Calculated properties

Crystal; Case; Theory; TS distance between the B and C atoms that become bonded [Å]; TS distance between the C and Si atoms that become bonded [Å]; Transition-state interatomic distance of the B–C bond broken in the reaction [Å]; Lower bound on the imaginary frequency of the transition state [cm-1]
otherwise hydrogen-covered 4H-SiC(11-20); "reaction B(CH3)3(g) → B(CH3)2* + CH3* (dissociative adsorption; B(CH3)2 goes to the C atom and CH3 to the Si atom) at two bonded surface atoms (bare Si and bare C), in-plane supercell area 1.07 nm²"; r2SCAN+rVV10; 2.36; 2.58; 1.63; 131